Computed values

We ran PET-MAD-S 1.6 (machine-learned potential) on ordered Cd0.2Hg0.4Zn0.4Te in R3m, #160 and found that its G_H is 16.73 GPa, its VRH-averaged elastic modulus E is 44.25 GPa, its c11 is 65.88 GPa, its c12 is 29.05 GPa, its c13 is 26.91 GPa and its c33 is 77.63 GPa.
When WNi3 in P63/mmc, #194 is calculated with MACE-MPA-0 (machine-learned potential), the G_H is 89.82 GPa, the VRH-averaged elastic modulus E is 236.7 GPa, the c11 is 336.1 GPa, the c12 is 146.7 GPa, the c13 is 144.4 GPa and the c33 is 410.4 GPa.